Crystal, Symmetry, System, Theory, Remark, Result
RhPd12Ag3, P4/mmm, "neutral Ag vacancy (site 1 of 2), 32-atom cell, from the pure elements", MACE-MPA-0 (machine-learned potential), -, formation energy 1.39 eV
orthorhombic ordered Cd₀.₂Hg₀.₈Te(010) surface, Imm2, 11.5-Å-thick slab, DFT (r2SCAN), -, electron affinity 4.23 eV
trigonal SnGe₈Si₃, P3m1, "P_{Ge} (site 1 of 8), substituted fraction x = 1/32", hybrid DFT (HSE06), doubtful: it includes the strain energy of another functional's geometry, substitution energy 0.56 eV
chalcopyrite silver indium diselenide, I4̄2d, "Ga_{In}, substituted fraction x = 1/10", hybrid DFT (HSE06), -, substitution energy -0.08 eV
orthorhombic Zr₄Hf₄Sc₃(001) surface, Immm, 17.4-Å-thick slab, r²SCAN+SOC, -, work function 3.38 eV
trigonal ordered In₀.₇₅Ga₀.₂₅Te₀.₅Se₀.₅, P3m1, "V_{Ga}× (site 1 of 2), 48 atoms per supercell", DFT (LDA), doubtful, net spin moment of the cell 0.470 μB; largest spin moment on one atom 0.063 μB
Sc4Pd2HgIn, C2/m, -, DFT (PBEsol), -, lattice constant a 8.282 Å; lattice constant b 4.769 Å; lattice constant c 8.332 Å; density 7.580 g/cm³; mean distance to the nearest neighbour 2.873 Å; mean distance from Hg to its 8 nearest neighbours 2.912 Å
hexagonal NiRu₂Mo₃(112̄0) surface, P6̄m2, 4.1-Å-thick slab, DFT (r2SCAN), doubtful, density of states within about 0.2 eV of the Fermi level 1.057 states/eV per atom
hexagonal SnZnYb, P6₃mc, -, hybrid DFT (HSE06), doubtful: it includes the strain energy of another functional's geometry, formation energy -0.54 eV per atom
orthorhombic Pt₃Ru₅, Cmm2, "Pt_{Ru}× (next to 5 Pt and 7 Ru), Ru-rich limit, 32-atom supercell", DFT (r2SCAN), -, formation energy -0.26 eV
Cs2As2P, Fmmm, -, PBE0, doubtful: it includes the strain energy of another functional's geometry, energy of mixing from Cs2As3 and Cs2P3 in the Fmmm structure 21.60 meV/atom
TaHf₂Se₆, -, "Ta_{Hf}× in a sheet, 36 atoms per supercell", hybrid DFT (HSE06), -, work function 5.14 eV
tetragonal ordered Cs₁.₅Rb₀.₅S, P4̄m2, "Se_{S}, substituted fraction x = 1/16", DFT (LDA), -, calculated widest gap near the Fermi level 1.611 eV; calculated gap between filled and empty levels 1.611 eV
monoclinic ZnNaKO₂(001) surface, C2/c, 8.9-Å-thick slab, r²SCAN+rVV10, -, electron affinity 1.71 eV
orthorhombic CdInBr₃, Pnma, "Te_{Br} (2-fold site), substituted fraction x = 1/24", DFT (LDA), -, calculated widest gap near the Fermi level 1.334 eV; calculated gap between filled and empty levels 0.260 eV
orthorhombic HfSr₂Te₄(010) surface, Pbam, 19.7-Å-thick slab, hybrid DFT (HSE06), -, ionization potential 4.74 eV
triclinic Sn₂Zn₂NAs₃, P1, -, DFT (PBEsol), -, calculated band gap 0.00 eV
tetragonal SnSTe, I4₁md, "Se_{Te}, substituted fraction x = 1/8", AM05, -, density of states within about 0.4 eV of the Fermi level 0.342 states/eV per atom
HoRu2Ge2, I4/mmm, "(100) surface, 8.4 Å film", DFT (PBEsol), -, surface energy 2.05 J/m²
cubic ZnAu(001) surface, P2₁3, 7.5-Å-thick slab, vdW-DF3-opt1, doubtful: it includes the strain energy of another functional's geometry, surface energy 0.98 J/m²
Mg2CdAg3Cu2, C222, -, DFT (r2SCAN), -, density 7.734 g/cm³; mean distance to the nearest neighbour 2.812 Å; lattice constant a 5.746 Å; lattice constant b 7.983 Å; lattice constant c 5.726 Å; mean distance from Ag to its 12 nearest neighbours 2.851 Å
cubic Co₂NbMg(110) surface, Fm3̄m, 4.2-Å-thick slab, DFT (r2SCAN), -, work function 4.17 eV
rhombohedral NiV₂TiSi₂(112̄0) surface, R3̄m, 7.4-Å-thick slab, r²SCAN+rVV10, -, density of states within about 0.2 eV of the Fermi level 0.880 states/eV per atom
orthorhombic ordered PbSe₀.₅Te₀.₅(100) surface, Pmmn, 4.4-Å-thick slab, HSE12, doubtful: it includes the strain energy of another functional's geometry, surface energy 0.18 J/m²